Compound & Space group & Theory & Result \\
\hline
monoclinic Li2TaSbO6 & No. 13 & r2SCAN & volume 11.0 Å³/atom \\
rhombohedral CdInAsS & No. 160 & G0W0@r2SCAN, before the exciton & calculated band gap by G0W0, before the exciton 0.96 eV \\
Ba2CoTaO6 & I4/mmm & r2SCAN+U & volume 13.3 Å³/atom \\
NaLi3MoO5 & P-1 & DD-r2SCANH with spin-orbit coupling & calculated band gap 5.56 eV \\